rhombohedral Sn3ScAg4Te8(10-17) slab (space group R-3m) | DFT (r2SCAN) | work function Φ: 4.9 eV
tetragonal Al2WTi(100) slab (space group I4/mmm) | DFT (r2SCAN) | work function Φ: 4.2 eV
orthorhombic Ni4Hf3Si4(011) slab (space group Immm), nonmagnetic calculation | DFT (r2SCAN) | work function Φ: 4.1 eV
monoclinic IrSrBa(10-2) slab (space group P21/m) | r2SCAN+rVV10 | work function Φ: 2.5 eV
orthorhombic Pt2CsGe2(001) slab (space group Imma) | DFT (r2SCAN) | work function Φ: 1.2 eV
Cr2Si (space group I4/mcm), (312) surface | DFT (r2SCAN) | work function Φ: 4.4 eV
trigonal Al3Co2Te8(0001) slab (space group P-3m1), nonmagnetic calculation | r2SCAN+rVV10 | work function Φ: 5.4 eV
orthorhombic CoTc3Th2Si4(123) slab (space group Ibam), nonmagnetic calculation | DFT (r2SCAN) | work function Φ: 4.0 eV
cubic SnIr2Ti3O(100) slab (space group Fd-3m) | DFT (r2SCAN) | work function Φ: 3.3 eV
Ni2Ge (space group Pnma), (013) surface, no spin | DFT (r2SCAN) | work function Φ: 4.9 eV
pyrite-type ruthenium oxide(111) slab | DFT (r2SCAN) | work function Φ: 5.7 eV; vs experiment: RuO2 (tetragonal, P42/mnm): work function 5.2 eV
trigonal Rh3Mn2Sb(10-12) slab (space group P-3m1) | DFT (r2SCAN) | work function Φ: 4.2 eV
Zr4TiAgIn2 (space group I4/mcm), (100) surface | DFT (r2SCAN) | work function Φ: 3.4 eV
monoclinic NiLu2Si6(40-1) slab (space group C2/m), nonmagnetic calculation | DFT (r2SCAN) | work function Φ: 4.3 eV
Ti3O (space group Pmma), (601) surface | DFT (r2SCAN) | work function Φ: 4.3 eV
rhombohedral La4Si2TeS(01-15) slab (space group R-3m) | r2SCAN+rVV10 | work function Φ: 3.7 eV